DFT results

At the harmonic transition-state theory on r2SCAN+rVV10//rev-vdW-DF2 level, the reaction Ru(EtCp)(dmpd)* + O* → Ru(cyclo[C(CHCH3)CHCHCHCH])(dmpd)* + OH* on Ru(0001) precovered with 5.0 O per nm² (1.59 nm² cell, dmpd: 2,4-dimethylpentadienyl) (remark: the same calculation in rev-vdW-DF2 missed its lab check on clean surfaces' barriers; no saddle, and the path may rise further; may be too fast, as any rise to the separated fragments isn't counted) shows a log₁₀(k1/s⁻¹), forward step, per site with θ = 1 for each adsorbed reactant, T = 200 °C of -1.1, a log₁₀(k1/s⁻¹), forward step, per site with θ = 1 for each adsorbed reactant, T = 300 °C of 1.2 and a log₁₀(k1/s⁻¹), forward step, per site with θ = 1 for each adsorbed reactant, T = 400 °C of 2.9.

According to harmonic transition-state theory on RPBE//rev-vdW-DF2, cyclo[C(CHCH)CCCHCHCH](ads) + O(ads) → cyclo[C(CHC)CCCHCHCH](ads) + OH(ads) on Mo(321) has a log₁₀(k1/s⁻¹), forward step, per site with θ = 1 for each adsorbed reactant, T = 200 °C of 2.3, a log₁₀(k1/s⁻¹), forward step, per site with θ = 1 for each adsorbed reactant, T = 300 °C of 4.2, a log₁₀(k1/s⁻¹), forward step, per site with θ = 1 for each adsorbed reactant, T = 400 °C of 5.5 and a log10(k_rev/s⁻¹) at 300 °C, per site at unit coverages of 5.0.